Computed values

compound, system, functional, remark, Ez in the film (+z along the out-of-plane polarization) [MV/cm]
a shorted capacitor of polar (Pca21) Hf0.5Zr0.5O2 (001) between Si-ended CoSi2(001) electrodes, "8 cation planes thick, ordered alloy, fluorite-type CoSi2 strained to fit the film, abrupt single-domain model, polarization counted from cubic fluorite, with 1/2 N added for each outermost cation at its top interface, polarized toward the top interface", PBEsol on r2SCAN+rVV10 geometries, not checked against measurements; the electrode is strained by up to 5.1%, -2.3
short-circuited TiN(111)/Hf0.5Zr0.5O2(001)/TiN(111) capacitor with a polar Pca2_1 film and Ti-terminated electrodes, "8 cation planes thick, ordered alloy, at +1% biaxial strain, rock-salt TiN strained to fit the film, abrupt single-domain model, polarization counted from cubic fluorite", TASK on r2SCAN+rVV10 geometries, not checked against measurements, -1.2